DFT results

With CCSD(T)//ωB97X-D3(BJ), we obtain for the gas-phase dissociative electron attachment e⁻ + AlMe(vinyl) → AlMe + C2H3⁻ (remark: not checked against measurements) a thermochemical threshold Eth(0 K) of 1.53 eV.